{"formula": "the reaction CH3CH(CH2)NC(CH3)NCH(CH3)CH3* → CH3CH(CH3)NC(CH3)N* + CH3CHCH2* on Al/Ni-terminated NiAl(110)", "xc": "optB88-vdW//rev-vdW-DF2", "remark": "not checked against measurements", "reaction energy (each species adsorbed separately) [eV]": -0.23}
{"formula": "dissociation step *CHOH → *CH + *OH on the (0001) facet of Ti5Si3 terminated by both Si and Ti", "xc": "rev-vdW-DF2", "remark": "not checked against measurements; the program warned about an electronic state", "reaction energy (each species adsorbed separately) [eV]": -2.40}
{"formula": "otherwise clean Ge(001)-2×1", "case": "reaction SiH2* → SiH* + H* (decomposition of an adsorbed fragment; the group's H moves to a surface Ge atom that is two bonds from its site) bridging the two atoms of one dimer (Ge and Sn), 2.56 nm² cell", "xc": "RPBE//r2SCAN+rVV10", "remark": "not checked against measurements; the surface rearranged as it relaxed", "reaction energy [eV]": 0.53}
{"formula": "hydroxylated m-ZrO2(-111) surface (4.5 bridging OH/nm²)", "case": "reaction O-H* + Hf(NEtMe)4 → O-Hf(NEtMe)3* + HNEtMe (Hf(NEtMe)4 = tetrakis(ethylmethylamido)hafnium), 1.33 nm² cell", "xc": "ωB97M-V//r2SCAN+rVV10", "remark": "not checked against measurements", "reaction energy (from the separated reactants to the adsorbed products) [eV]": -4.91, "reaction energy (from the separated reactants to the separated products) [eV]": -3.34, "desorption energy of the gaseous product [eV]": 1.57}
{"formula": "bare ruthenium(0001)", "case": "reaction HfCp(NMe2)3 → C11H22HfN3* + H* (by C-H scission; HfCp(NMe2)3 = (cyclopentadienyl)tris(dimethylamido)hafnium) at a full inhibitor layer of hexafluoroacetylacetone (enol) (bound by Hhfac → C5HO2F6* + ½ H2; 2.5 per nm²), less one molecule per cell,, 1.57 nm² cell", "xc": "optB88-vdW//r2SCAN+rVV10", "remark": "not checked against measurements; a product has no bond to the surface, and might desorb", "reaction energy (from the separated reactants to the adsorbed products) [eV]": -2.10}
{"formula": "the reaction AlCl2F* → AlClF* + Cl* on Al-terminated Al3Ta(110)", "xc": "RPBE//rev-vdW-DF2", "remark": "this method puts whole depositions too far uphill", "reaction energy (each species adsorbed separately) [eV]": 0.48}
{"formula": "MoO(OH)Br2(a) → MoOBr2(a) + OH(a) at the Si-terminated Mo3Si(110) surface", "xc": "RPBE//rev-vdW-DF2", "remark": "this method puts whole depositions too far uphill", "reaction energy (each species adsorbed separately) [eV]": -0.20}
{"formula": "SiOCH model surface of methylated a-SiO2 (2.8 Si-CH3/nm², 1.4 OH/nm²)", "case": "reaction [C2H3O2]* + Ru(acac)3 → acac* + [C2H3O2]Ru(acac)2 (Ru(acac)3 = tris(acetylacetonato)ruthenium) at a full inhibitor layer of acetic acid (bound by AcOH + OH* → C2H3O2* + H2O; 0.7 per nm²), 1.45 nm² cell", "xc": "r2SCAN+rVV10", "remark": "not checked against measurements; one patch of a glass that a learned potential made; the slab may have a lower form", "reaction energy (from the separated reactants to the separated products) [eV]": 0.60}
{"formula": "surface reaction SiHOC(CH3)(CHC(CH3)(O))_ads → acac_ads + SiH_ads on Ir(111)", "case": "acac: acetylacetonate", "xc": "optB88-vdW//rev-vdW-DF2", "remark": "not checked against measurements", "reaction energy (each species adsorbed separately) [eV]": 0.33}
{"formula": "bare copper(111)", "case": "reaction HfCp(NMe2)3 → C11H22HfN3* + H* (by C-H scission; HfCp(NMe2)3 = (cyclopentadienyl)tris(dimethylamido)hafnium) at a full inhibitor layer of methanesulfonic acid (bound by MeSO3H → CH3SO3* + ½ H2; 5.4 per nm²), 1.48 nm² cell", "xc": "rev-vdW-DF2//r2SCAN+rVV10", "remark": "not checked against measurements; a spectator ligand has slipped on or left its metal; the inhibitors move aside, over an unknown barrier; the reference layer relaxed to a lower form", "reaction energy (from the separated reactants to the adsorbed products) [eV]": 0.24}
{"formula": "HCl* → Cl* + H* on Ni-terminated δ-Ni2Si(100) (b < a < c setting)", "xc": "rev-vdW-DF2", "remark": "not checked against measurements", "reaction energy (each species adsorbed separately) [eV]": -1.07}
{"formula": "H atom transfer from adsorbed SiH2N(CH3)2 to the Si-terminated C54-TiSi2(111) surface, leaving SiHN(CH3)2*", "xc": "optB88-vdW//rev-vdW-DF2", "remark": "not checked against measurements", "reaction energy (each species adsorbed separately) [eV]": 0.21}